orthorhombic MgZnPtO₄ (space group Imma, orthorhombic); r2SCAN; constant-volume specific heat (Cv, 298 K) 0.368 J g⁻¹ K⁻¹
monoclinic Y₂Be₂FeSi₂O₁₀ (space group P2₁/c, monoclinic); r2SCAN+U; constant-volume specific heat (Cv, 298 K) 0.591 J g⁻¹ K⁻¹
monoclinic BaTe₂F₁₀ (space group C2/c, monoclinic); r2SCAN+rVV10; constant-volume specific heat (Cv, 298 K) 0.475 J g⁻¹ K⁻¹
AgVO3 (space group R-3); r2SCAN; constant-volume specific heat (Cv, 298 K) 0.467 J g⁻¹ K⁻¹
CuAlTeSe (space group I212121); r2SCAN; constant-volume specific heat (Cv, 298 K) 0.313 J g⁻¹ K⁻¹
rhombohedral NiPS₃ (space group R-3, rhombohedral); r2SCAN+rVV10; constant-volume specific heat (Cv, 298 K) 0.570 J g⁻¹ K⁻¹
FeSi-type RuSi (space group P2₁3, cubic); r2SCAN; constant-volume specific heat (Cv, 298 K) 0.331 J g⁻¹ K⁻¹
Zn2Mn(PO4)2 (space group P21/c); r2SCAN+U; constant-volume specific heat (Cv, 298 K) 0.589 J g⁻¹ K⁻¹
monoclinic CoNbO₄ (space group C2/m, monoclinic); r2SCAN+U; constant-volume specific heat (Cv, 298 K) 0.486 J g⁻¹ K⁻¹
rhombohedral SrZnO₂ (space group R-3m, rhombohedral); r2SCAN; constant-volume specific heat (Cv, 298 K) 0.450 J g⁻¹ K⁻¹
Li2MgSiO4 (space group P21/c); r2SCAN; constant-volume specific heat (Cv, 298 K) 1.01 J g⁻¹ K⁻¹
cubic YCu₃Co₄O₁₂ (space group Im-3, cubic); r2SCAN+U; constant-volume specific heat (Cv, 298 K) 0.495 J g⁻¹ K⁻¹
trigonal CsK₂Sc(PO₄)₂ (space group P-3m1, trigonal); r2SCAN; constant-volume specific heat (Cv, 298 K) 0.565 J g⁻¹ K⁻¹
tetragonal Mg₁₄CoFeO₁₆ (space group P4/mmm, tetragonal); r2SCAN+U; constant-volume specific heat (Cv, 298 K) 0.840 J g⁻¹ K⁻¹
cubic NiAlCr₄S₈ (space group F-43m, cubic); r2SCAN; constant-volume specific heat (Cv, 298 K) 0.550 J g⁻¹ K⁻¹
hexagonal BaCa₂In₆O₁₂ (space group P-6, hexagonal); r2SCAN; constant-volume specific heat (Cv, 298 K) 0.391 J g⁻¹ K⁻¹